Computed values

When the (111) surface of In2AsP (P-4m2) is calculated with r2SCAN+rVV10, the specific surface energy is 0.95 J/m2.

We ran r2SCAN meta-GGA on the (321) facet of cubic In4Ir4Ba3 (No. 217) and found that its specific surface energy is 0.89 J/m2.

When the (041) surface of Hf3InN (Cmcm) is calculated with r2SCAN meta-GGA, the specific surface energy is 1.99 J/m2.

When the (100) facet of triclinic CNSOF5 (No. 2) is calculated with r2SCAN+rVV10, the specific surface energy is 0.13 J/m2.

When the (110) facet of tetragonal HgTl2SiSe4 (No. 121) is calculated with r2SCAN+rVV10, the specific surface energy is 0.27 J/m2.

When the (100) facet of monoclinic ordered Bi2Te2.5Se0.5 (No. 8) is calculated with r2SCAN+rVV10, the specific surface energy is 0.16 J/m2.

We ran r2SCAN+rVV10 on the (100) facet of half-Heusler PtLuSb and found that its specific surface energy is 1.54 J/m2.

When the (210) surface of Hf2Ni2Pd (P4/mbm) (no spin) is calculated with r2SCAN meta-GGA, the specific surface energy is 2.13 J/m2.

We ran r2SCAN meta-GGA on the (110) facet of tetragonal NbTi4SiSb2 (No. 140) and found that its specific surface energy is 1.54 J/m2.

We ran r2SCAN meta-GGA on the (010) facet of orthorhombic CuPSe (No. 62) and found that its specific surface energy is 0.41 J/m2.

When the (103) facet of orthorhombic CuRhZr (No. 62) is calculated with r2SCAN meta-GGA, the specific surface energy is 1.79 J/m2.

We ran r2SCAN meta-GGA on the (01-1) facet of triclinic ZrSr4N4 (No. 2) and found that its specific surface energy is 0.89 J/m2.

We ran r2SCAN meta-GGA on the (211) facet of cubic Al12TiMg16 (No. 217) and found that its specific surface energy is 0.83 J/m2.

When the (102) surface of TmAgTe2 (P-421m) is calculated with r2SCAN+rVV10, the specific surface energy is 0.61 J/m2.

When the (111) facet of cubic Mn3Ta (No. 225) is calculated with r2SCAN meta-GGA, the specific surface energy is 2.21 J/m2.

When the (111) facet of sulvanite-type copper vanadium telluride is calculated with r2SCAN+rVV10 (remark: may be polar), the specific surface energy is 0.69 J/m2.

We ran r2SCAN meta-GGA on the (101) facet of orthorhombic Tm2BaTe4 (No. 62) and found that its specific surface energy is 0.59 J/m2.

When the (120) facet of orthorhombic BiSnKCs (No. 57) is calculated with r2SCAN+rVV10, the specific surface energy is 0.36 J/m2.

We ran r2SCAN meta-GGA on the (111) surface of Zr2Ir6B (Fm-3m) and found that its specific surface energy is 2.56 J/m2.

When the (100) surface of AuSi (Pnma) is calculated with r2SCAN+rVV10, the specific surface energy is 0.97 J/m2.

When the (104) surface of Hf3TaRu4 (P4/mmm) is calculated with r2SCAN meta-GGA, the specific surface energy is 2.34 J/m2.

We ran r2SCAN+rVV10 on the (011) facet of monoclinic GeC6As2H18Cl4 (No. 14) and found that its specific surface energy is 0.13 J/m2.

When the (10-14) facet of rhombohedral Y2SiTe (No. 166) is calculated with r2SCAN+rVV10, the specific surface energy is 0.82 J/m2.

We ran r2SCAN meta-GGA on the (112) facet of orthorhombic PtSiSb (No. 61) and found that its specific surface energy is 1.24 J/m2.